Computed values

r2SCAN predicts that C$_{6}$H$_{6}$Cl$_{6}$FeO$_{9}$Ru$_{2}$ in P$\bar{1}$, No. 2 (1.5 GPa) has a maximum atom-resolved spin moment of 3.489 μB.
PBEsol predicts that CoMn$_{2}$TiO$_{6}$ in R3, No. 146 has a maximum atom-resolved spin moment of 3.362 μB, a ν$_{VRH}$ of 0.392, a longitudinal sound velocity v$_{l}$ (polycrystalline) of 5.587 km/s, a shear sound speed (polycrystalline) of 2.356 km/s and a Debye temperature from elastic wave velocities of 373.6 K.